Compound  Space group  Case  Functional  Remark  Mean transverse strain ε_trans [%]
stannite Cu2ZnSnSe4  -  -1.6% [110] uniaxial strain  DFT-PBEsol  -  0.518
Sn3Ge2C  I-4m2  +1% uniaxial strain along [001]  DFT-r2SCAN  -  -0.299
tetragonal CdAs2  I4122, #98  +1.6% [001] uniaxial strain  DFT-HSE06  -  -0.578
tetragonal GaAl2P2As  I-4m2, #119  +1.5% [110] uniaxial strain  DFT-r2SCAN  -  -0.466
tetragonal Cu4TiTe4  I-42m, #121  +0.75% [110] uniaxial strain  DFT-r2SCAN  -  -0.189
tetragonal Na2GeMoN4  I-4, #82  +0.8% [001] uniaxial strain  DFT-r2SCAN  -  -0.284
LaYO3  P-3m1  +1% uniaxial strain along [0001]  DFT-r2SCAN  -  -0.247
chalcopyrite ZnSiP2  -  -2% [110] uniaxial strain  DFT-r2SCAN  -  0.453
tetragonal ordered BeS0.5Se0.5  P-4m2, #115  +1.6% [110] uniaxial strain  DFT-r2SCAN  -  -0.436
1T-TiSe2  -  +2.4% [1-100] uniaxial strain  r2SCAN+D3(BJ)  -  -0.612
tetragonal Co2PtPdSi2  P4mm, #99  +0.75% [110] uniaxial strain  DFT-r2SCAN  -  -0.206
rhombohedral NiTe  R-3m, #166  -2% [1-100] uniaxial strain  r2SCAN+D3(BJ)  -  0.604
rhombohedral ordered Ba0.25Ca0.75Ge2  R32, #155  -4.5% [0001] uniaxial strain  DFT-r2SCAN  -  1.090
tetragonal CaLa2Ga3  P4/mmm, #123  +2.4% [001] uniaxial strain  DFT-r2SCAN  -  -0.974
BaMgAl  I4/mmm  -1% uniaxial strain along [110]  DFT-r2SCAN  -  0.264
tetragonal Fe5Ni  P4/mmm, #123  -3% [001] uniaxial strain  DFT-r2SCAN  not the ground state  1.261
LaCuO3  R-3c  -2.4% uniaxial strain along [0001]  DFT-r2SCAN  -  0.801
D022-Mn3Ga  I4/mmm, #139  +1% [001] uniaxial strain  DFT-r2SCAN  -  -0.276
tetragonal Hf3Zn2In  P4/mmm, #123  +0.5% [001] uniaxial strain  DFT-r2SCAN  -  -0.191
hexagonal Zn4InGaO7  P63/mmc, #194  +1% [1-100] uniaxial strain  DFT-r2SCAN  -  -0.349
rhombohedral GeSbSe3  R-3, #148  +1% [1-100] uniaxial strain  r2SCAN+D3(BJ)  -  -0.325
tetragonal ordered AlP0.5As0.5  P-4m2, #115  -1.2% [001] uniaxial strain  DFT-r2SCAN  -  0.396
rhombohedral ordered GaSe0.5S0.5  R3m, #160  -1% [1-100] uniaxial strain  r2SCAN+D3(BJ)  -  0.238
rhombohedral ordered In0.2Ga0.8As0.4Sb0.6  R3m, #160  +1.5% [0001] uniaxial strain  DFT-r2SCAN  -  -0.276
rhombohedral Sb2Se2Te  R-3m, #166  -3% [0001] uniaxial strain  rev-vdW-DF2  -  0.786
trigonal Ti6O  P-31m, #162  +1.2% [0001] uniaxial strain  DFT-r2SCAN  -  -0.262
tetragonal CuBS2  I-42d, #122  +4.5% [001] uniaxial strain  DFT-PBEsol  -  -1.402
rhombohedral VMoF6  R-3, #148  +1.5% [11-20] uniaxial strain  DFT-HSE06  -  -0.148
YScIn2N4  R3m  -1% uniaxial strain along [0001]  DFT-PBEsol  -  0.218
tetragonal ordered Sn0.125Ge0.25Si0.625  P-42m, #111  -1% [001] uniaxial strain  DFT-r2SCAN  -  0.277
trigonal La3In2Ga  P-3m1, #164  +1.5% [11-20] uniaxial strain  DFT-r2SCAN  -  -0.442
trigonal Cu2Al3  P-3m1, #164  -1% [11-20] uniaxial strain  DFT-r2SCAN  -  0.287